Formula & Symmetry & Functional & Remark & ΔH$_{mix}$ relative to AuTe$_2$I (Pmma) and AuP$_2$I (Pmma) [meV per atom] \\
\hline
Au$_2$P$_3$TeI$_2$ & Pm & PBEsol & doubtful: the cell and its end members may not have kept one structure & 24.92 \\